DFT results

When MgGa2Ge2O8 [P21/c] is calculated with DD-r2SCANH with spin-orbit coupling, the theoretical VBM–CBM gap is 6.80 eV. We ran r2SCAN+D4 on HgO$_3$Ti [C2/m, monoclinic] and found that its frequency of the lowest-lying optical mode is 61 cm⁻¹, its maximum zone-center phonon frequency with LO-TO splitting is 799 cm⁻¹, its combined spectral width of the hyperbolic regions is 501 cm⁻¹ and its lowest polar transverse optical phonon frequency ω$_{TO}$ is 118 cm⁻¹.